Computed values

## HfO2 [Pca21], Zr on Hf's site, charge -1, spin 1/2, about C1 symmetry
PBEsol on HSE06 geometries results
remark: the electron may be partly the host's own
total spin-up minus spin-down population of the Hf atoms: 0.31 electrons
total spin-up minus spin-down population of the O atoms: 0.33 electrons
total spin-up minus spin-down population of the Zr atoms: 0.36 electrons